Zn2CdSe2Te (Cmc21) / PET-MAD-S 1.6 (machine-learned potential) / atomic volume: 26.4 Å3/atom
HfMoN4Zr2 (P2/m) / PET-OMat-S (machine-learned potential) / atomic volume: 11.5 Å3/atom